Simulation summary

Task: estimate the r2SCAN+D3(BJ) result for the (010) surface of YTaN2O (space group Pmc21) (6.1 Å film).
Answer: electron affinity (EA) 3.42 eV

Task: estimate the rVV10 result for RbLiO (space group #62).
Answer: calculated largest gap near E_F 2.245 eV and calculated energy of the lowest unoccupied state relative to the highest occupied state 2.245 eV